Mg/Mo co-substituted wurtzite AlN with cation-site fractions of 12.5% Mg and 4.17% Mo, unstressed, disorder represented by a single Al₄₀Mg₆Mo₂N₄₈ quasirandom cell by LDA (remark: the same calculation in r2SCAN+rVV10 missed its lab check) → squared thickness-mode coupling factor k_t² 12.8 %
a shorted capacitor of wurtzite Al0.67Sc0.33N (0001) between Ti-ended TiN(111) electrodes, 8 cation planes thick, ordered alloy with zigzag chains of the rarer cation, rock-salt TiN strained to fit the film, abrupt single-domain model, with 2/3 N added for each outermost cation at its top interface by r2SCAN+rVV10 (remark: not checked against measurements; the electrode is strained by up to 5.6%; an electrode reconstructed) → average electron barrier of the two contacts, poled up minus poled down -0.59 eV, up-polarity energy with respect to down polarity -1.71 J m-2, top-electrode voltage at which both polarization states are equally stable (to first order) 0.77 V
gaseous HOI⁻, doublet, anion of: hypoiodous acid by ωB97X-D3(BJ) → zero point energy (ZPE) 0.290 eV
an adlayer of CH3 on Si-terminated NiSi2(111), 1.15 nm² cell by rev-vdW-DF2 (remark: not checked against measurements; the surface itself rearranges) → average E_ads at 8.7 adsorbates/nm², negative for exothermic adsorption -2.32 eV, average E_ads at 9.5 adsorbates/nm², negative for exothermic adsorption -2.15 eV
isolated Cr⁰–Sn⁰ atom pair, lowest potential curve found, separated-atom asymptote set to zero by scalar-relativistic Hartree-Fock (remark: not checked against measurements) → pair interaction energy at an interatomic distance of 1.3 Å 50.70 eV, pair interaction energy at an interatomic distance of 1.4 Å 33.82 eV, pair interaction energy at an interatomic distance of 1.5 Å 22.80 eV, pair interaction energy at an interatomic distance of 1.6 Å 15.50 eV, pair interaction energy at an interatomic distance of 1.8 Å 7.223 eV, pair interaction energy at an interatomic distance of 2 Å 3.219 eV
(2×2)-O_fcc/Ir(111) at θ_O = 0.25, N atom (in H4NSi3; bonded to 3 Si, and to Ir of the surface) of reacted trisilylamine (split into H4NSi3 (on Ir and O) and 5 × H (on Ir)), adsorbate coverage of 0.98 per nm² by RPBE ΔSCF on r2SCAN+rVV10 geometries (remark: not checked against measurements; other products may be lower) → work-function-corrected N 1s binding energy shift vs. N with 3 bonded Si neighbours in SiH₃(NSi₂H₆) vapour (Φ of the adsorbate-free surface added) -0.91 eV
amorphous InGaZnO4 of low density (5.53 g/cm³), O atom (bonded to 2 In and 2 Zn; 3.65 Å from the defect) at an O vacancy holding two H (charge 0; as two H on metals; the missing O was bonded to 3 In and 1 Ga; nearest metals Ga at 1.9 Å, In at 2.3 Å, In at 2.4 Å, In at 2.8 Å and In at 3.6 Å) by HSE06 on r2SCAN geometries (remark: such values missed their lab check; a learned potential made the glass; includes a lasting rearrangement of the glass) → ¹⁷O quadrupole coupling constant (C_Q) -2.11 MHz
clean C54-TiSi₂(001), C atom (bonded to H and 2 C, and to Ti of the surface) of intact adsorbed HfCp(NMe2)3, adsorbate coverage of 0.64 per nm² by PBEsol ΔSCF on r2SCAN+rVV10 geometries (remark: its lab check passed, but had no case like this; the thin slab distorts; the surface is metastable, as it has a lower form; partly dissociated, with a bond stretched by over 18%) → C 1s binding energy (referenced to the Fermi level, calibrated to one measured line) 284.29 eV
amorphous In-Ga-Zn oxide (In:Ga:Zn = 4:2:3), O atom (neighbours Zn at 2.04 Å (which has 4 O), In at 2.16 Å (5 O), In at 2.25 Å (5 O), In at 2.27 Å (6 O); 2.88 Å from the defect) at an O vacancy (charge 0; the missing O was bonded to 2 In and 2 Ga; nearest metals Ga at 1.5 Å, Ga at 1.9 Å, In at 2.4 Å, In at 2.5 Å and Zn at 3.5 Å) by r2SCAN ΔSCF (remark: not checked against measurements; a learned potential made the glass; it may ionize in a larger cell) → O 1s XPS binding energy shift vs. the mean over O atoms in the defect-free film -0.13 eV
W (110), bare, reaction MoCl5 → MoCl4* + Cl* at a full inhibitor layer of butylphosphonic acid (bound by BuPO3H2 → PC4H10O3* + ½ H2; 5.4 per nm²), in-plane cell area 1.48 nm² by r2SCAN+rVV10 (remark: an unconfirmed saddle) → partial charge of the reacting W atom at the transition state from Bader analysis 0.01 e, partial charge of the reacting Mo atom at the transition state from Bader analysis 1.79 e, partial charge of the reacting Cl atom at the transition state from Bader analysis -0.73 e
Rh in Fm-3m, Al migration by the vacancy mechanism, path: the lowest for long-range travel, on Rh's site, paired with a vacancy of Rh by PBEsol (remark: a rival form or path lies close; this method missed its lab check) → E_m(ΔV/V_0 = -1.5%, hydrostatic strain) 1.831 eV, E_m(ΔV/V_0 = +1.5%, hydrostatic strain) 1.723 eV, migration energy at -2% biaxial strain in the (111) plane for the most favorable orientation 1.799 eV, migration energy at +2% biaxial strain in the (111) plane for the most favorable orientation 1.614 eV, diffusion barrier for the most favourable orientation under uniaxial [100] loading, strain -1% 1.740 eV, diffusion barrier for the most favourable orientation under uniaxial [100] loading, strain +1% 1.672 eV
amorphous InGaZnO_x (In/Ga/Zn molar ratio 5/1/3), In atom (bonded to 5 O at 2.07 to 2.17 Å) (the higher in coupling of 2 such), non-defective cell, melt-quench realization 4 by r²SCAN (remark: such values missed their lab check, which had only other elements; a learned potential made the glass) → ¹¹⁵In nuclear quadrupole coupling constant (C_Q) 269 MHz, quadrupole asymmetry parameter η 0.65